Calculated properties

r2SCAN predicts that the (0001) surface of Nb4Tc2O17 (P321, No. 150) has a γ_surf of 0.08 J m⁻².

r2SCAN predicts that the (0 0 1) surface of MgB12H9 (C2/m, No. 12) (remark: may be polar) has a γ_surf of 0.86 J m⁻².

r2SCAN gives the (0 0 1) surface of NaAl(SeO4)2 (C2/m, No. 12) (remark: may be polar) a γ_surf of 1.10 J m⁻².

r2SCAN predicts that the (3 3 1) surface of Cs2SiF6 (Fm-3m, No. 225) has a γ_surf of 0.17 J m⁻².

r²SCAN+rVV10 predicts that the (1 0 1) surface of Ag2BeSnSe4 (I-4, No. 82) has a γ_surf of 0.48 J m⁻².

r2SCAN gives the (1 1 1) surface of YPd4Au7 (P-1, No. 2) a γ_surf of 1.14 J m⁻².

r2SCAN gives the (1 5 0) surface of MnFeB (Cmcm, No. 63) a γ_surf of 2.54 J m⁻².

r2SCAN gives the (1 0 0) surface of orthorhombic Mn2B (Fddd, No. 70) a γ_surf of 2.63 J m⁻².